{"compound": "indium gallium phosphide InGa6P7", "space_group": "R3, #146", "system": "neutral P_{Ga} defect (site 1 of 2), relative to the pure elements, supercell of 28 atoms", "method": "r²SCAN", "defect formation energy [eV]": 3.16}
{"compound": "titanium niobium carbide Ti3Nb3C2", "space_group": "Pmm2, #25", "method": "SCAN", "remark": "doubtful: it includes the strain energy of another functional's geometry", "energy of formation [eV/atom]": -0.44}